We ran r2SCAN meta-GGA on N on O's site in a stack of amorphous HfO2 and amorphous SiO2 between TiN(001) electrodes with 1.7 more O per nm² (7.2 Å from the electrode's outer plane at interface 1 (with the amorphous HfO2), in the amorphous HfO2, at a site bonded to 3 Hf, 8.6×10¹³ per cm²) (remark: one site in one model; includes a wider rearrangement of the stack; not checked against measurements) and found that its formation energy at the electrode's Fermi level (against N2 molecules and O2 molecules) is 2.76 eV.